1. clean β-Si3N4(0001) slab, N atom (bonded to 2 C and Hf) of intact adsorbed HfCp(NMe2)3, at a coverage of 0.67/nm²: PBEsol ΔSCF on r2SCAN+rVV10 geometries (remark: its lab check passed, but had no case like this; the surface is metastable, as it has a lower form; partly dissociated, with a bond stretched by over 18%; at best metastable, as a reacted form is lower) core-level N 1s binding energy (from the vacuum level of the adsorbate-free surface, calibrated to one measured line) 403.44 eV, core-level N 1s binding-energy shift (relative to the substrate's own line) 0.62 eV
2. AlN(10-10) (clean surface), surface N atom (bonded to 3 Al, and to Si of the adsorbate; 0.1 Å above the adsorbate-free surface's top heavy atom) beside intact adsorbed SiH2I2, at a coverage of 1.08/nm²: r2SCAN ΔSCF on r2SCAN+rVV10 geometries (remark: its lab check passed, but had no case like this; at best metastable, as a reacted form is lower) core-level N 1s binding energy (from the vacuum level of the adsorbate-free surface, calibrated to one measured line) 402.14 eV, core-level N 1s binding-energy shift (relative to the substrate's own line) 1.03 eV, initial-state part of the N 1s shift (relative to the substrate's own line) 0.95 eV, final-state (screening) part of the N 1s shift (relative to the substrate's own line) 0.08 eV
3. Ru(0001), with a full layer of H in fcc hollows, N atom (in C16H41HfN4, which has no bond to the surface; bonded to H, 2 C and Hf) of reacted Hf(NEt2)4 (turned into C16H41HfN4 (with H from the slab, with no bond to the surface)), coverage 0.63 per nm²: PBEsol ΔSCF on r2SCAN+rVV10 geometries (remark: its lab check passed, but had no case like this; other products may be lower; the hole is probably overscreened in this small cell) core-level N 1s binding energy (from the Fermi level, calibrated to one measured line) 400.75 eV
4. TiN(100) (clean surface), N atom (in NH2; bonded to 2 H, and to Ti of the surface) of the adsorbed product of the step NH3 → NH2* + H* (NH3 dissociates at a bond to H), at a coverage of 0.86/nm²: PBEsol ΔSCF on r2SCAN+rVV10 geometries (remark: its lab check passed, but had no case like this; the program warned about the relaxation's electronic state; the product may have lower forms) core-level N 1s binding energy (from the Fermi level, calibrated to one measured line) 397.35 eV, core-level N 1s binding-energy shift (relative to the substrate's own line) -0.08 eV
5. GaN(10-10) (clean surface), surface N atom (bonded to 3 Ga, and to Si of the adsorbate; level with the adsorbate-free surface's top heavy atom) beside reacted SiH4 (split into SiH3 (on N) and H (on Ga)), at a coverage of 1.01/nm²: HSE06 ΔSCF on r2SCAN+rVV10 geometries (remark: its lab check passed, but had no case like this; other products may be lower) core-level N 1s binding energy (from the vacuum level of the adsorbate-free surface, calibrated to one measured line) 402.42 eV, core-level N 1s binding-energy shift (relative to the substrate's own line) 0.63 eV
6. hydroxylated (001) face of monoclinic-phase HfO2 bearing 7.6 bridging OH groups per square nanometer, N atom (bonded to 2 H and C, and to Hf of the surface; donating an H bond to O) of intact adsorbed aniline, at a coverage of 0.95/nm²: PBEsol ΔSCF on r2SCAN+rVV10 geometries (remark: its lab check passed, but had no case like this) core-level N 1s binding energy (from the vacuum level of the adsorbate-free surface, calibrated to one measured line) 404.91 eV